First-principles data

According to r2SCAN, for the best-conducting or the mean polarisation, CaY2Zn4Ge2 in No. 164 has a lowest plasmon energy (best-conducting or mean polarization) of 13.91 eV.